First-principles data

HSE06-D3//r²SCAN+rVV10 gives MoCl5-adsorbed hydroxylated α-Al2O3 (0001) surface, 15.3 bridging OH groups/nm² (coverage 0.73 per nm², intact) (remark: not checked against measurements; at best metastable, as a reacted form is lower in r2SCAN+rVV10; a bond of the surface opens) an adsorption energy (negative if bound) of -1.30 eV.
optB88-vdW//rev-vdW-DF2 predicts that MoH2(EtCp)2 adsorbed on Mo(110) (remark: the same calculation in rev-vdW-DF2 missed its lab check) has an adsorption energy E_ads (negative = bound) of -4.59 eV and an E_form (ref. Mo(s), CH4(g), H2(g)) of 9.35 eV.
RPA@PBEsol//r²SCAN+rVV10 predicts that EtOH adsorbed on TiN(111), with a full layer of NH in the places of the next N (coverage 1.08 per nm², intact) (remark: not checked against measurements; an idealized termination) has an adsorption energy (negative if bound) of -0.36 eV.
RPBE-D3//r²SCAN+rVV10 predicts that tBuCOOH adsorbed on Si0.5Ge0.5(100)-(2×1), with one H on each dimer atom (coverage 0.82 per nm², intact) (remark: not checked against measurements; one random arrangement of the alloy; at best metastable, as a reacted form is lower in r2SCAN+rVV10) has an adsorption energy (negative if bound) of -0.33 eV.
HSE06-D3//r²SCAN+rVV10 gives NO adsorbate on a clean amorphous InGaZnO4 substrate (coverage 0.86 per nm², intact) (remark: not checked against measurements; one small patch, and a learned potential made the glass; a bond of the surface opens) an adsorption energy (negative if bound) of -0.33 eV.
vdW-DF2 predicts that InMe2(OiPr) adsorbed on bare Cu(111) (coverage 0.67 per nm², intact) (remark: the same calculation in r2SCAN+rVV10 missed its lab check; counts from the monomer, though the vapour can be largely dimers; at best metastable, as a reacted form is lower in r2SCAN+rVV10) has an adsorption energy (negative if bound) of -1.22 eV.
r²SCAN+rVV10//rev-vdW-DF2 gives HF adsorbed on Si-terminated PtSi(011) (axes b < a < c) (remark: the same calculation in rev-vdW-DF2 missed its lab check) an adsorption energy E_ads (negative = bound) of -0.26 eV.
rev-vdW-DF2 predicts that CpH adsorbed on Al-terminated Al3Ta(110) (remark: this method missed its lab check) has an adsorption energy E_ads (negative = bound) of -0.91 eV and a formation energy referenced to gas-phase CH4 and H2 of 5.09 eV.
r²SCAN+rVV10//rev-vdW-DF2 gives NO on Co(0001) (remark: the same calculation in rev-vdW-DF2 missed its lab check) an adsorption energy E_ads (negative = bound) of -2.39 eV and a formation energy relative to NH3(g), H2O(g) and H2(g) of 2.07 eV.
ωB97M-V//r²SCAN+rVV10 predicts that α-cristobalite SiO2(101) with 4.9 Si-CH3 per nm² and adsorbed NF3 (coverage 0.61 per nm², intact) (remark: not checked against measurements; at best metastable, as a reacted form is lower in r2SCAN+rVV10) has an adsorption energy (negative if bound) of -0.19 eV.
RPA@PBEsol//r²SCAN+rVV10 gives AlCl3 adsorbed on the fluorinated m-ZrO2(-111) surface with a surface F density of 18.0 nm⁻² (coverage 0.75 per nm², intact) (remark: not checked against measurements; counts from the monomer, though the vapour can be largely dimers; the surface is metastable, as it has a lower form; a bond of the surface opens) an adsorption energy (negative if bound) of -1.25 eV.
rev-vdW-DF2//r²SCAN+rVV10 predicts that HfCp2Cl2 adsorbed on amorphous Si2N2O with 1.7 NH2, 3.4 OH and 3.4 NH per nm² (coverage 0.85 per nm², intact) (remark: not checked against measurements; one small patch, and a learned potential made the glass; the surface is metastable, as it has a lower form) has an adsorption energy (negative if bound) of -0.87 eV.
RPBE//rev-vdW-DF2 gives Mo((CH3)3CN)2(N(CH3)2)2 adsorbed on Si-terminated Mo5Si3(110) (remark: the same calculation in rev-vdW-DF2 missed its lab check; some starts fell apart, so it may be short-lived) an adsorption energy E_ads (negative = bound) of 0.24 eV and a ΔE_form (ref. Mo(s), CH4(g), NH3(g), H2(g)) of 13.23 eV.
r²SCAN+rVV10 gives N2O adsorbed on hydroxylated wurtzite ZnO(10-10), with 3.0 terminal OH, 3.0 bridging OH and 3.0 H2O per nm² (coverage 0.75 per nm², intact) (remark: not checked against measurements) an adsorption energy (negative if bound) of -0.37 eV.
optB88-vdW//rev-vdW-DF2 predicts that WOCl4 adsorbed on Si-terminated tetragonal WSi2(112) (remark: the same calculation in rev-vdW-DF2 missed its lab check; some starts fell apart, so it may be short-lived) has an adsorption energy E_ads (negative = bound) of -2.41 eV and a ΔE_form (ref. W(s), HCl(g), H2O(g), H2(g)) of -4.13 eV.
HSE06-D3//r²SCAN+rVV10 gives SiCl4 on the GaN(0001) surface with 3/4 ML NH2 and 1/4 ML NH3 on the top Ga atoms (coverage 0.95 per nm², intact) (remark: not checked against measurements; the slab has an unscreened polarization field; at best metastable, as a reacted form is lower in r2SCAN+rVV10) an adsorption energy (negative if bound) of -0.47 eV.
RPBE//rev-vdW-DF2 predicts that surface-bound AlBrCl2 on aluminum-terminated Al3Ti(110) (remark: the same calculation in rev-vdW-DF2 missed its lab check) has an adsorption energy E_ads (negative = bound) of -1.23 eV and a ΔE_form (ref. Al(s), HBr(g), HCl(g), H2(g)) of -4.13 eV.
RPBE//rev-vdW-DF2 predicts that adsorbed AlH(CH3)2 on Al-terminated RuAl(100) carrying 22.3 pre-adsorbed Ru per nm² (1.07 nm² cell) (remark: the same calculation in rev-vdW-DF2 missed its lab check on clean surfaces; a bond is so stretched that an adsorbate may be little more than its pieces; the program warned about an electronic state; an adsorbed state may be short-lived; it may split as it lands; the layer is metastable) has an adsorption energy E_ads (negative = bound) of -2.97 eV and a ΔΔE_ads vs. clean surface (positive = weaker binding) of -1.69 eV.
HSE06-D3//r²SCAN+rVV10 gives SiF4 on fluorinated r-TiO2(110) with terminal and bridging F densities of 5.2 and 5.2 nm⁻² (coverage 0.87 per nm², intact) (remark: not checked against measurements; depends on the slab's thickness; the surface is metastable, as it has a lower form) an adsorption energy (negative if bound) of -0.31 eV.
r²SCAN+rVV10 predicts that SiCl4 adsorbed on graphite(0001) (coverage 0.77 per nm², intact) (remark: not checked against measurements) has an adsorption energy (negative if bound) of -0.43 eV.
optB88-vdW//rev-vdW-DF2 gives H2 adsorbed on Ir(111) precovered with 7.8 F per nm² (1.03 nm² cell) (remark: the same calculation in rev-vdW-DF2 missed its lab check on clean surfaces; an adsorbed state may be short-lived) an adsorption energy E_ads (negative = bound) of -0.65 eV.
RPA+rSE@PBEsol//r²SCAN+rVV10 gives H2O on an unsupported h-BN monolayer (coverage 0.74 per nm², intact) (remark: not checked against measurements) an adsorption energy (negative if bound) of -0.12 eV.
RPBE//rev-vdW-DF2 gives surface-bound TaBr5 on silicon-terminated TaSi2(10-12) (remark: the same calculation in rev-vdW-DF2 missed its lab check; some starts fell apart, so it may be short-lived) an adsorption energy E_ads (negative = bound) of -0.33 eV and an E_form (ref. Ta(s), HBr(g), H2(g)) of -4.04 eV.
r²SCAN+rVV10//rev-vdW-DF2 predicts that CH2CO on Ru(0001) (remark: the same calculation in rev-vdW-DF2 missed its lab check) has an adsorption energy E_ads (negative = bound) of -2.35 eV and a formation energy relative to CH4(g), H2O(g) and H2(g) of 1.94 eV.